First-principles data

At the r2SCAN meta-GGA level, TlBa2F8 [Imm2] shows a ΔH_f of -3.00 eV per atom.

According to r2SCAN+rVV10, HgBiAs [P3m1] has a ΔH_f of 0.05 eV per atom.

According to r2SCAN meta-GGA, PdPtCu2 [P4/mmm] has a ΔH_f of -0.14 eV per atom.

At the r2SCAN meta-GGA level, Sr2NiZn6 [P-3m1] shows a ΔH_f of -0.14 eV per atom.

At the r2SCAN meta-GGA level, Ca2Au4Ga3Sb [P-4m2] shows a ΔH_f of -0.56 eV per atom.

At the r2SCAN meta-GGA level, YIr2Zn4 [P4_2/mnm] shows a ΔH_f of -0.45 eV per atom.

According to r2SCAN meta-GGA, YAuSe2 [Ima2] has a ΔH_f of -1.32 eV per atom.

According to r2SCAN+rVV10, C38H24Co2N6O10 [P-1] has a ΔH_f of -0.25 eV per atom.